DFT results

Crystal  Symmetry  System  Theory  Remark  Result
V3B4  Immm  -  DFT (LDA)  -  DOS within ~0.2 eV of EF 0.416 states/eV per atom
Rh6Al2B  Fm-3m  Cd substituting for Al, 1 in 8  DFT-PBEsol  -  DOS within ~0.4 eV of EF 0.760 states/eV per atom
InNi6Sb  #123  neutral Sb-on-Ni antisite defect (next to 8 Ni and 4 Sb), 32-atom cell  DFT-r2SCAN  doubtful: the average over energy may be far from the value at the Fermi level itself, and can even change the other way  DOS within ~0.4 eV of EF 0.634 states/eV per atom
NbRbCl6 (11-20) surface  #148  14.1 Å film  DFT-PBEsol  -  surface formation energy 0.03 J m⁻²